Calculated properties

## Eu₂FeH₆ (Fm3̄m), -0.5% biaxial strain parallel to (001)
DFT (PBEsol) results
net magnetic moment μ: 1.56 μ_B/atom

## YMn₂In (R3m)
AM05 results
remark: doubtful: a missing or small moment may come from starting with too little spin, or none
net magnetic moment μ: 0.00 μ_B/atom

## HfVS₄ (P2/m)
DFT-LDA results
net magnetic moment μ: 0.17 μ_B/atom

## ScMnNi₄ (F4̄3m)
HSE06 hybrid DFT results
net magnetic moment μ: 0.97 μ_B/atom

## Fe₄Pt₄AlGa (P2/m)
optB86b-vdW results
net magnetic moment μ: 1.10 μ_B/atom

## FeCoNi₂ (P4/mmm), +2% biaxial strain parallel to (001)
SCAN results
net magnetic moment μ: 1.50 μ_B/atom

## FeCd₂Ag (P4/mmm), (001)-plane biaxial strain: +3%, cell clamped out of plane
HSE06 hybrid DFT results
net magnetic moment μ: 0.80 μ_B/atom

## TaRu3Co2 (P-6m2)
rMS-RPBEl results
net magnetic moment μ: 0.43 μ_B/atom